First-principles data

Bi6Cu3S10I (space group Pnma) | rev-vdW-DF2 | formation energy -0.37 eV/atom